Computed values

1. scandium indium gallium nitride (ScIn₂GaN₄) (#8), (001) in-plane biaxial strain of -1.5%: DFT-LDA energy relative to the unstrained cell 4.648 meV/atom, mean in-plane stress, positive in tension -3.630 GPa
2. gallium aluminum oxide (GaAlO₃) (#161), (0001) in-plane biaxial strain of -1%: PET-OMat-S (machine-learned potential) energy relative to the unstrained cell 2.808 meV/atom, mean in-plane stress, positive in tension -4.860 GPa
3. ZrTaNbN3 (Imm2), +0.5% uniaxial strain along [100]: PET-OMat-S (machine-learned potential) energy relative to the unstrained cell 0.197 meV/atom, uniaxial stress, positive in tension 1.171 GPa
4. moissanite-6H (silicon carbide), [112̄0]–[0001] shear strain: +5.4%: SevenNet-l3i5 (machine-learned potential) energy relative to the unstrained cell 10.22 meV/atom, shear stress 5.790 GPa
5. thortveitite-type scandium disilicate, (001) in-plane biaxial strain of -3%: rigid-ion Morse (force field) energy relative to the unstrained cell 16.77 meV/atom, mean in-plane stress, positive in tension -8.024 GPa
6. titania(B) (#12), [010] axis strained uniaxially by +2%: GFN1-xTB (tight binding) energy relative to the unstrained cell 2.131 meV/atom, uniaxial stress, positive in tension 3.173 GPa
7. yttrium scandium aluminum nitride (Y₂ScAlN₄) (#160), [11̄00]–[112̄0] shear strain: +3%: DFT (PBEsol) energy relative to the unstrained cell 3.561 meV/atom, shear stress 3.170 GPa
8. Hf2Zr4Ni3Pt3Ge6 (P-4m2), +2.25% shear strain between [100] and [001]: PET-OMat-S (machine-learned potential) energy relative to the unstrained cell 2.092 meV/atom, shear stress 1.630 GPa
9. CdSeTeZn (#156), [112̄0] axis strained uniaxially by +0.8%: SevenNet-0 (machine-learned potential) energy relative to the unstrained cell 0.207 meV/atom, uniaxial stress, positive in tension 0.280 GPa
10. TiTaW₂Mo₄ intermetallic (#166), +1% (0001) biaxial strain, out-of-plane dimension fixed: EAM (force field) energy relative to the unstrained cell 5.615 meV/atom, mean in-plane stress, positive in tension 5.453 GPa
11. ordered Ga₀.₅Al₀.₅P (#115), (110) in-plane biaxial strain of -1.2%: PW91 energy relative to the unstrained cell 2.537 meV/atom, mean in-plane stress, positive in tension -1.642 GPa
12. alpha-manganese(II) telluride, (0001) in-plane biaxial strain of +1.6%: SevenNet-0 (machine-learned potential) (remark: doubtful: it relaxed to a cell whose proportions differ from the given one's by over 8%) energy relative to the unstrained cell 3.615 meV/atom, mean in-plane stress, positive in tension 1.577 GPa
13. ordered Hf₀.₇₅Zr₀.₂₅O₂ (#115), (001) in-plane biaxial strain of -1%: DFT (PBE) energy relative to the unstrained cell 4.209 meV/atom, mean in-plane stress, positive in tension -5.783 GPa
14. Hg3Zn5S8 (Pm), +3% uniaxial strain along [010]: Stillinger-Weber (force field) energy relative to the unstrained cell 5.306 meV/atom, uniaxial stress, positive in tension 2.651 GPa
15. GaAlPAs (Pmm2), +1% biaxial strain in the (001) plane: GFN1-xTB (tight binding) energy relative to the unstrained cell 1.297 meV/atom, mean in-plane stress, positive in tension 0.896 GPa
16. ordered Mg₀.₅Zn₀.₅O (#166), (0001) in-plane biaxial strain of +1.5%: rigid-ion Morse (force field) energy relative to the unstrained cell 4.618 meV/atom, mean in-plane stress, positive in tension 5.189 GPa
17. cubic argentous oxide (#224), (001) in-plane biaxial strain of +1.6%: DFT-LDA energy relative to the unstrained cell -0.043 meV/atom, mean in-plane stress, positive in tension 0.009 GPa
18. Co₃GeRuSi₃ (#146), (0001) in-plane biaxial strain of -1.5%: DFT (PBEsol) (remark: doubtful) energy relative to the unstrained cell 6.143 meV/atom, mean in-plane stress, positive in tension -5.861 GPa
19. potassium lanthanum niobium oxide (KLaNb₂O₆) (#123), (100) in-plane biaxial strain of -0.5%: MACE-MPA-0 (machine-learned potential) energy relative to the unstrained cell 0.766 meV/atom, mean in-plane stress, positive in tension -1.848 GPa
20. KLaTi2O6 (Amm2), +0.5% biaxial strain in the (001) plane: RPBE energy relative to the unstrained cell 0.444 meV/atom, mean in-plane stress, positive in tension 1.474 GPa
21. tin platinum sulfide (SnPtS₄), free-standing 2D crystal, under an in-plane biaxial strain of +1.2%: SevenNet-l3i5+D3(BJ) (machine-learned potential) energy relative to the unstrained cell 2.726 meV/atom, mean in-plane stress, positive in tension 0.968 N/m
22. Si2GeSn (Cm), -3.6% uniaxial strain along [100], other dimensions held: MACE-MPA-0 (machine-learned potential) energy relative to the unstrained cell 11.56 meV/atom, uniaxial stress, positive in tension -4.289 GPa
23. SnSi7 (P3m1), +2% biaxial strain in the (0001) plane, other dimensions held: GFN1-xTB (tight binding) energy relative to the unstrained cell 9.192 meV/atom, mean in-plane stress, positive in tension 3.097 GPa
24. Cd₆S₃Se₂Te (#156), (0001) in-plane biaxial strain of -1.5%: DFT (PBE) energy relative to the unstrained cell 3.474 meV/atom, mean in-plane stress, positive in tension -1.221 GPa